Calculated properties

With r2SCAN molecular dynamics, we obtain for one impact of a neutral 5 eV F atom on Br-Si(100)(2×1) with one Si-Br bond on each dimer atom (at the instant of maximum force on the projectile, normal incidence onto a 0 K slab, aimed 0.1 Å from the highest Si, flight line 0.77 Å from Br (2.1 Å above the top) and 0.10 Å from Si (at the top)) (remark: one trajectory, not a mean) a F$_{projectile}$ of 17.9 eV/Å, an instantaneous distance of the projectile from the nearest bromine atom of 1.49 Å, an instantaneous penetration depth of the projectile from the topmost host atom (negative above it) of -3.28 Å and an E$_{kin}$,proj of 1.86 eV.
Calculations on Co(tmeda)(CH$_3$)Cl* + H* → Co(tmeda)Cl* + CH$_4$* on the Co(0001) surface (tmeda: tetramethylethylenediamine) with harmonic transition-state theory on r2SCAN+rVV10//rev-vdW-DF2 (remark: the same calculation in rev-vdW-DF2 missed its lab check on barriers; the barrier may be far too high, as the path may not begin at the reactant's lowest pose; only an estimate, as no saddle converged; further bonds break past the saddle) yield a log10 of the site-normalized forward rate constant in s⁻¹ at unit coverages, 200 °C of -4.1, a log10 of the site-normalized forward rate constant in s⁻¹ at unit coverages, 300 °C of -1.2 and a log10 of the site-normalized forward rate constant in s⁻¹ at unit coverages, 400 °C of 0.9.
With PBEsol, we obtain for fcc Cu Σ3(112)[1$\bar{1}$0] symmetrical tilt grain boundary with Hf solute (one segregated atom for every 0.63 nm² of boundary) (remark: the same calculation in r2SCAN missed its lab check) a min E$_{seg}$ vs. substitutional solute in bulk Cu (E$_{seg}$ < 0: segregation favored) of -0.53 eV.
Calculations on an In atom (bonded to 6 O; to 5 O without the defect; 2.74 Å from the defect) at interstitial H (charge -1; as a hydroxyl; nearest metals In at 2.6 Å, Ga at 2.6 Å, In at 2.7 Å, Ga at 2.8 Å and In at 2.8 Å) in amorphous In-Ga-Zn oxide (In:Ga:Zn = 2:3:1) with HSE06 on r2SCAN geometries (remark: such values missed their lab check, which had only other elements; a learned potential made the glass; metals trap two of the electrons, and in HSE06 such forms are almost never as stable as charge +1; includes a lasting rearrangement of the glass) yield a ¹¹⁵In NMR quadrupolar coupling parameter C_Q of 226 MHz.
With r²SCAN, we obtain for NbOI$_2$-type monolayer NbOI$_2$ (ε$_{xx}$ = ε$_{yy}$ = +1%, non-polar configuration with a and b of the polar phase) (remark: not checked against measurements) a ΔE relative to the polar phase of 106.06 meV per 8-atom cell.
With LDA on PBEsol geometries, we obtain for a random distribution of Ti on the Al sublattice of Al3 Ti1 (No. 139) (D022 lattice, 4% of Al sites (3.1 per 100 sites overall), SCF started from a ferromagnetic guess) (remark: relaxed without spin) a density of states at the Fermi level of 0.51 states/(eV atom).
Calculations on interstitial Be at the perfect basal screw dislocation in GaN (P63mc) (Burgers vector 1/3⟨11-20⟩, line along ⟨11-20⟩, core structure: shuffle set, in the middle of a six-membered ring, one defect per 12.7 Å of line) with r²SCAN (remark: this method missed its lab check in Si; the core shifts or is rebuilt, so it depends on the defects' spacing) yield a defect–dislocation binding energy for q = +2, positive for attraction of 2.24 eV.
Calculations on BN (P63mc) (wurtzite structure, in tension along [10-10], other stresses relaxed) with r²SCAN yield a lateral strain ε$_{lat}$ parallel to [$\bar{1}$2$\bar{1}$0] at 1% axial extension of -0.1 %, a lateral strain ε$_{lat}$ parallel to [$\bar{1}$2$\bar{1}$0] at 2.5% axial extension of -0.3 %, a lateral strain ε$_{lat}$ parallel to [$\bar{1}$2$\bar{1}$0] at 5% axial extension of -0.5 %, a lateral strain ε$_{lat}$ parallel to [$\bar{1}$2$\bar{1}$0] at 7.5% axial extension of -0.7 %, a lateral strain ε$_{lat}$ parallel to [$\bar{1}$2$\bar{1}$0] at 8.8% axial extension of -0.8 % and a lateral strain ε$_{lat}$ parallel to [$\bar{1}$2$\bar{1}$0] at 10% axial extension of -0.9 %.